formula  functional  remark  relative energy of the lower-edge step site (terrace = 0) [eV]
single Ir adatom at an A step (with a square microfacet) of Al(111)  PBEsol  the adatom is metastable, as it's lower once it enters or rearranges the surface  -1.603
adsorbed Ti monomer at a type-B step (triangular microfacet) on Ru(0001)  r2SCAN+rVV10  the program warned about an electronic state; the slab's magnetism may be an artefact  -0.541
single Zn adatom at an A step (with a square microfacet) of Ir(111)  PBEsol  -  -1.123
single Al adatom at an A step (with a square microfacet) of Zn(0001)  PBEsol  the adatom is metastable, as it's lower once it enters or rearranges the surface  -0.899
single Sn adatom at a close-packed step of fcc Co(100)  r2SCAN+rVV10  -  -0.652
adsorbed Ni monomer at a type-B step (triangular microfacet) on Au(111)  PBEsol  the adatom is metastable, as it's lower once it enters or rearranges the surface  -0.812
adsorbed Co monomer at a type-B step (triangular microfacet) on Ni(111)  RPBE  the adatom is metastable, as it's lower once it enters or rearranges the surface  -0.726
isolated W adatom at a close-packed step edge of Rh(100)  RPBE  the adatom is metastable, as it's lower once it enters or rearranges the surface  -0.338